Calculated properties

r²SCAN+rVV10 predicts that glassy In<sub>0.58</sub>Sn<sub>0.36</sub>Si<sub>0.06</sub>O<sub>1.71</sub> (remark: a learned potential made the glass) has a ρ of 6.527 g/cm³, an E-modulus of 110 GPa, an average cation coordination number of 5.60, a bond length (mean) of 2.101 Å and a ΔE<sub>form</sub> of -1.84 eV per atom.
r²SCAN+rVV10 predicts that glassy Hf<sub>0.38</sub>Al<sub>0.29</sub>Lu<sub>0.19</sub>Si<sub>0.14</sub>O<sub>1.76</sub> (remark: a learned potential made the glass) has a ρ of 6.855 g/cm³, an E-modulus of 131 GPa, an average cation coordination number of 5.46, a bond length (mean) of 2.013 Å and a ΔE<sub>form</sub> of -3.49 eV per atom.
r²SCAN+rVV10 predicts that glassy As<sub>41</sub>S<sub>37</sub>Se<sub>22</sub> (remark: a learned potential made the glass) has a ρ of 3.641 g/cm³, an E-modulus of 14.9 GPa, a mean coordination number of 2.41, a bond length (mean) of 2.338 Å and a ΔE<sub>form</sub> of -0.0551 eV per atom.
r²SCAN+rVV10 predicts that glassy Si<sub>0.6</sub>B<sub>0.4</sub>O<sub>x</sub>N<sub>y</sub> (N/(N+O) = 0.48) (remark: a learned potential made the glass) has a ρ of 2.432 g/cm³, an E-modulus of 122 GPa, an average cation coordination number of 3.58, a bond length (mean) of 1.600 Å and a ΔE<sub>form</sub> of -1.84 eV per atom.
a learned potential predicts that glassy Ga<sub>13</sub>Ge<sub>18</sub>Se<sub>13.8</sub>Te<sub>55.2</sub> has a ρ of 5.140 g/cm³, a total atomic number density of 29.91 atoms/nm³ and a mean coordination number of 2.783.
a learned potential predicts that glassy As<sub>11</sub>Ge<sub>14</sub>Se<sub>65</sub>Si<sub>10</sub> has a ρ of 3.735 g/cm³, a total atomic number density of 31.00 atoms/nm³ and a mean coordination number of 2.598.
r²SCAN+rVV10 predicts that glassy Hf<sub>0.65</sub>Mg<sub>0.18</sub>Ta<sub>0.17</sub>O<sub>1.905</sub> (remark: a learned potential made the glass) has a ρ of 8.477 g/cm³, an E-modulus of 138 GPa, an average cation coordination number of 6.08, a bond length (mean) of 2.072 Å and a ΔE<sub>form</sub> of -3.50 eV per atom.
a learned potential gives amorphous Ge20Te65.6Se14.4 a ρ of 5.171 g/cm³, a total atomic number density of 28.41 atoms/nm³ and a mean coordination number of 2.541.
r²SCAN+rVV10 gives glassy Ga<sub>15</sub>Sb<sub>25</sub>Se<sub>60</sub> (remark: a learned potential made the glass) a ρ of 5.066 g/cm³, an E-modulus of 23.9 GPa, a mean coordination number of 2.83, a bond length (mean) of 2.563 Å and a ΔE<sub>form</sub> of -0.347 eV per atom.
r²SCAN gives amorphous W74Ta26 (remark: a learned potential made the glass) a ρ of 17.86 g/cm³, a mean coordination number of 12.8, a bond length (mean) of 2.914 Å and a ΔE<sub>form</sub> of 0.306 eV per atom.
r²SCAN gives melt-quenched amorphous Co<sub>5</sub>Fe<sub>82</sub>P<sub>13</sub> (remark: a learned potential made the glass) a ρ of 7.351 g/cm³, a mean coordination number of 12.5, a bond length (mean) of 2.574 Å and a ΔE<sub>form</sub> of -0.0347 eV per atom.
r²SCAN+rVV10 gives glassy Al<sub>0.71</sub>Si<sub>0.18</sub>B<sub>0.11</sub>O<sub>1.59</sub> (remark: a learned potential made the glass) a ρ of 2.824 g/cm³, an E-modulus of 120 GPa, an average cation coordination number of 4.29, a bond length (mean) of 1.745 Å and a ΔE<sub>form</sub> of -3.07 eV per atom.